compound & symmetry & system & theory & remark & result \\
\hline
orthorhombic ordered Mg0.75Zn0.25O & #65 & Au_Zn defect, 1 in 4 & PBEsol & - & net spin magnetisation per cell 0.998 μ_B; max. atomic spin moment ms 0.490 μ_B \\
trigonal HgMg2S2Se & #156 & Bi_Se defect, 1 in 4 & PBEsol & doubtful: the moment doesn't fit the electron count, so bands are partly filled on this k-mesh & net spin magnetisation per cell 0.555 μ_B; max. atomic spin moment ms 0.128 μ_B \\
Cs2PtCl3F3 & Fmm2 & neutral Cl-on-Pt antisite, 36-atom cell & PBE0 & - & net spin magnetisation per cell 1 μ_B \\
4H-zinc(II) sulfide & - & Ga_Zn defect (site 1 of 2), 1 in 16 & r²SCAN+rVV10 & doubtful: the moment doesn't fit the electron count, so bands are partly filled on this k-mesh & net spin magnetisation per cell 0.674 μ_B; max. atomic spin moment ms 0.154 μ_B \\
M'-type yttrium orthotantalate & - & Y_Ta^{0} defect, 24-atom cell & RPBE & doubtful & net spin magnetisation per cell 2 μ_B \\
FeI4Ni & - & Te_I defect (next to 3 Ni) in a sheet, 4.17% Te & PBEsol & - & net spin magnetisation per cell 33 μ_B; max. atomic spin moment ms 3.321 μ_B \\
tetragonal Cs3O8Ta & #121 & F_O defect (site 1 of 2), 1 in 16 & WC & - & net spin magnetisation per cell 1 μ_B; max. atomic spin moment ms 0.498 μ_B \\
sulfohalite (ClFNa6O8S2) & - & Ca_Na defect, 1 in 12 & PBEsol & doubtful & net spin magnetisation per cell 0.220 μ_B; max. atomic spin moment ms 0.003 μ_B \\
tetragonal O6SnSr2Zr & #87 & Zr_Sr^{0} defect, 30-atom cell & optB88-vdW & doubtful: the moment doesn't fit the electron count, so bands are partly filled on this k-mesh & net spin magnetisation per cell 1.113 μ_B; max. atomic spin moment ms 0.646 μ_B \\
In5Ga3Se5S3 & P1 & neutral Se-on-In antisite (site 5 of 5), 32-atom cell & PBE+D3(BJ) & - & net spin magnetisation per cell 1 μ_B; max. atomic spin moment ms 0.239 μ_B \\
TiSiO4 & P2 & N substituting for O (site 2 of 6), 1 in 24 & PBEsol & - & net spin magnetisation per cell 1 μ_B; max. atomic spin moment ms 0.548 μ_B \\
YInV2O8 & I-4 & neutral V vacancy (site 1 of 2), 24-atom cell & r2SCAN & - & net spin magnetisation per cell 5 μ_B \\
monoclinic LaLuO7Si2 & #5 & Al_Si defect, 16.7% Al & PBE & - & net spin magnetisation per cell 0.972 μ_B; max. atomic spin moment ms 0.174 μ_B \\
zinc-blende gallium(III) nitride & #216 & N_i^{0} defect, 32-atom cell & PBE & - & net spin magnetisation per cell 1.074 μ_B; max. atomic spin moment ms 0.359 μ_B \\
monoclinic AlIn2Sb3 & #8 & Ti_In defect (site 4 of 4), 12.5% Ti & LDA & - & net spin magnetisation per cell 1 μ_B; max. atomic spin moment ms 1.063 μ_B \\
ordered GaSe0.75S0.25 & - & Se_Ga^{0} defect (site 4 of 4) in a sheet, 32-atom cell & r2SCAN & - & net spin magnetisation per cell 1 μ_B; max. atomic spin moment ms 0.209 μ_B \\
rhombohedral ordered Cd0.5Zn0.5S & #160 & V_Cd^{0} defect, 28-atom cell & MS2 & doubtful: the moment doesn't fit the electron count, so bands are partly filled on this k-mesh & net spin magnetisation per cell 1.826 μ_B; max. atomic spin moment ms 0.218 μ_B \\
Ge3TiO8 & C2/m & Bi substituting for Ge (site 1 of 2), 11.1% Bi & PBEsol & doubtful & net spin magnetisation per cell 0.333 μ_B; max. atomic spin moment ms 0.071 μ_B \\
tetragonal Mg2N4SiSn & #82 & Ag_Mg defect (site 1 of 2), 1 in 8 & PBEsol & doubtful & net spin magnetisation per cell 0.114 μ_B; max. atomic spin moment ms 0.028 μ_B \\
rhombohedral ordered AlP0.2As0.8 & #160 & Ge_P defect, 1 in 4 & WC & doubtful & net spin magnetisation per cell 0.486 μ_B; max. atomic spin moment ms 0.143 μ_B \\
orthorhombic titania & #74 & N_O defect (site 1 of 2), under +3% of biaxial strain in the (100) plane, 12.5% N & LDA+U & - & net spin magnetisation per cell 1 μ_B; max. atomic spin moment ms 0.513 μ_B \\
α-MgH2 & P42/mnm & Ga substituting for Mg, 1 in 16 & r2SCAN & doubtful: the moment doesn't fit the electron count, so bands are partly filled on this k-mesh & net spin magnetisation per cell 0.556 μ_B; max. atomic spin moment ms 0.160 μ_B \\
orthorhombic AuKS & #63 & Bi_S defect, 1 in 8 & PBEsol & - & net spin magnetisation per cell 1 μ_B; max. atomic spin moment ms 0.177 μ_B \\
monoclinic AlB2N3 & #8 & V_N^{0} defect (next to 1 B), 30-atom cell & PBE & - & net spin magnetisation per cell 1 μ_B; max. atomic spin moment ms 0.093 μ_B \\